{"compound": "ordered Mn₃Ga₀.₅Al₀.₅", "space_group": "Cmmm", "system": "under biaxial strain of +0.8% in the (001) plane", "method": "GGA-PBEsol", "first-shell Ga bond distance (max.) [Å]": 2.657, "strain perpendicular to the (001) plane [%]": -0.446}
{"compound": "GaAlN2", "space_group": "Cm", "system": "+2% biaxial strain in the (010) plane", "method": "GGA-PBE", "first-shell Ga bond distance (max.) [Å]": 2.002, "strain perpendicular to the (010) plane [%]": -1.051}
{"compound": "Ga₂InP₃", "space_group": "Imm2", "system": "P = 4 GPa", "method": "GGA-PBEsol", "first-shell Ga bond distance (max.) [Å]": 2.336, "relative volume change [%]": -4.511}
{"compound": "AlGa₂As₂Sb", "space_group": "Imm2", "system": "[100] axis strained uniaxially by -2.25%", "method": "r²SCAN", "first-shell Ga bond distance (max.) [Å]": 2.592, "mean transverse normal strain [%]": 0.511}
{"compound": "Ga3AlN4", "space_group": "Pm", "system": "-3% biaxial strain in the (001) plane", "method": "GGA-PBEsol", "first-shell Ga bond distance (max.) [Å]": 1.943, "strain perpendicular to the (001) plane [%]": 2.051}
{"compound": "Al₃GaIn₂As₆", "space_group": "Cm", "system": "under biaxial strain of +2% in the (010) plane", "method": "GGA-PBE", "first-shell Ga bond distance (max.) [Å]": 2.559, "strain perpendicular to the (010) plane [%]": -1.073}
{"compound": "Ga₄In₄As₇Sb", "space_group": "Amm2", "method": "GGA-PBEsol", "first-shell Ga bond distance (max.) [Å]": 2.603}
{"compound": "InGaAl2O6", "space_group": "Cm", "system": "-3% uniaxial strain along [100]", "method": "GGA-PBE", "first-shell Ga bond distance (max.) [Å]": 1.959, "mean transverse normal strain [%]": 0.914}
{"compound": "ordered In₀.₅Ga₁.₅O₃", "space_group": "Cm", "system": "under biaxial strain of +1% in the (010) plane", "method": "GGA-PBEsol", "first-shell Ga bond distance (max.) [Å]": 2.172, "strain perpendicular to the (010) plane [%]": -0.407}
{"compound": "GaNaSi₂O₆", "space_group": "C2/c", "system": "[010] axis strained uniaxially by +0.75%", "method": "GGA-PBE", "first-shell Ga bond distance (max.) [Å]": 2.128, "mean transverse normal strain [%]": -0.178}
{"compound": "AlGa₂N₃", "space_group": "Cm", "system": "under biaxial strain of +3% in the (100) plane", "method": "GGA-PBEsol", "first-shell Ga bond distance (max.) [Å]": 1.986, "strain perpendicular to the (100) plane [%]": -2.183}
{"compound": "In3GaSb2P2", "space_group": "Cmm2", "system": "at 2 GPa", "method": "GGA-PBEsol", "first-shell Ga bond distance (max.) [Å]": 2.604, "relative volume change [%]": -3.308}